triclinic NiLiNa2Cl6 (#1)
functional: r²SCAN+U
m(Ni): 1.25 μB

hexagonal PdMo4Zr9 (#194)
functional: r2SCAN meta-GGA
principal EFG component Vzz at the Pd site: 14.8 ×10²¹ V/m²
EFG asymmetry parameter η at the Pd site: 0.00
magnitude of the Pd quadrupole coupling constant: 236 MHz
Pd NQR frequency ν_NQR (highest line): 70.9 MHz